ordered Ta₁.₅Nb₂.₅Au in Amm2, #38 by PET-OMat-S (machine-learned potential) -> enthalpy of formation -0.06 eV per atom
Ag₅Pt in P6̄2m, #189 by r²SCAN -> ρ_0 × λ (∥ c) 11.49 10⁻¹⁶ Ω m²
ordered Sn₀.₂Ge₀.₈ in R3m, #160 by PET-OMat-S (machine-learned potential) -> mean atomic volume 26.4 Å3/atom
Sr2N2Cl in C2/c, on the lattice of Ba2N2Cl by HISS (remark: doubtful: a missing or small moment may come from starting with too little spin, or none) -> density of states within about 0.2 eV of the Fermi energy 0.154 states/eV per atom